DFT results

formula  symmetry  method  bulk modulus B [GPa]
ScInAl2N4  P2/m, monoclinic  SevenNet-0 (machine-learned potential)  207